[PBE+U] Na2Cr6O13 (sodium chromium oxide) in C2/m: ΔHf = -1.97 eV per atom
[DFT (PBEsol)] ZrTiGe2 (zirconium titanium germanide) in Pmmn: N(E) within ~0.4 eV of EF = 0.470 states/eV per atom